Simulation summary

Compound; Space group; System; Functional; Calculated E_gap [eV]
monoclinic Hf₃Fe₂Si₄; C2/m; (010) face, 5.8 Å thick film; HSEsol; 0.00
CaLaAgTe3; P21/m; (010) surface, 6.5 Å film; DFT-HSE06; 1.32
tetragonal Al₅Ni; P4/mmm; (110) face, 5.9 Å thick film; DFT-HSE06; 0.00
orthorhombic Mo₆W₅Ta; Immm; (001) face, 6.7 Å thick film; r2SCAN+SOC; 0.00
FeIr2Pd; R-3m; (11-20) surface, 5.4 Å film; DFT-HSE06; 0.00
orthorhombic Sc₄PSeS₂; Imma; -; DFT-PBEsol; 0.00
tetragonal Al₂NiIr₂MnHf₂; P4̄m2; -; DFT-HSE06; 0.00
hexagonal Au₃Co₂Hf₃; P6̄2m; (101̄0) face, 6.0 Å thick film; DFT-HSE06; 0.00